Calculations on a bromine substitutional on oxygen (site 2 of 4) in triclinic InCuGa2O4 (P-1) (1 in 16) with r2SCAN yield a DOS within ~0.4 eV of EF of 0.105 states/eV per atom.

With mBEEF, we obtain for rhombohedral CsClF2 (R-3m) a calculated largest Eg near the Fermi energy of 4.177 eV and a calculated ε(lowest unoccupied) − ε(highest occupied) of 4.177 eV.

With r2SCAN, we obtain for a neutral palladium vacancy (site 1 of 5) in tetragonal Pd12CuSb3 (P4/mmm) (32-atom cell) an avg. 1NN radial relaxation around the defect (+ outward, − inward) of -0.062 Å and a largest displacement magnitude among host-lattice atoms of 0.101 Å.

With PBEsol, we obtain for tetragonal Sc5Bi4Se (I4/mmm) a formation energy per atom of -0.90 eV/atom.

With r2SCAN, we obtain for Te substituting for V in alpha-V2O5 (Pmmn) (1 in 8) a net magnetic moment of the simulation cell (spin only) of 1 Bohr magnetons.

With r2SCAN, we obtain for a neutral hydrogen interstitial in monoclinic Sc8C2O (C2/m) (33-atom cell) a DOS within ~0.4 eV of EF of 0.962 states/eV per atom.

Calculations on the (10-10) facet of hexagonal PtTe (P63/mmc) (7.3 Å film) with r2SCAN yield a DOS within ~0.2 eV of EF of 0.521 states/eV per atom.

With r2SCAN, we obtain for a tin substitutional on gallium in tetragonal Fe5Ga2Al (I4/mmm) (25% Sn) a DOS within ~0.4 eV of EF of 0.804 states/eV per atom, a spin polarization ratio near the Fermi energy of -54.04 %, a net magnetic moment of the simulation cell (spin only) of 22.41 Bohr magnetons and a largest on-site spin moment of 2.684 Bohr magnetons.

With PBEsol, we obtain for orthorhombic W2Mo4RuIr (Pmmm) a volume of 15.1 Å³/atom.

Calculations on the (110) facet of monoclinic PtPdZn4 (C2/m) (13.4 Å film) with r²SCAN+SOC yield an electron work function of 4.29 eV.

With HSEsol, we obtain for the (110) facet of tetragonal Ni5CuAl4 (P4/mmm) (4.1 Å film) (remark: doubtful: it includes the strain energy of another functional's geometry) a surface energy γ of 1.93 J/m².

Calculations on a thin (100)-oriented layer of Au3CuIn (about 8 Å thick (on the ordered crystal's own axes)) with r2SCAN yield a DOS within ~0.2 eV of EF of 0.356 states/eV per atom.

With TM, we obtain for a neutral silver vacancy (site 3 of 5) in tetragonal Ag12InSn3 (P4/mmm) (32-atom cell, from the pure elements) (remark: doubtful: it includes the strain energy of another functional's geometry) an energy of formation of 1.05 eV.

With HSE06, we obtain for an yttrium substitutional on lanthanum (site 2 of 2) in tetragonal La5GaTe8 (I-4) (1 in 10) a calculated largest Eg near the Fermi energy of 1.439 eV and a calculated ε(lowest unoccupied) − ε(highest occupied) of 1.439 eV.

With PBEsol, we obtain for cubic Cs2NaUCl6 (Fm-3m) a largest on-site spin moment of 2.620 Bohr magnetons.

With HSEsol, we obtain for hexagonal BaRh3Ge2 (P6/mmm) a volume of 17.6 Å³/atom.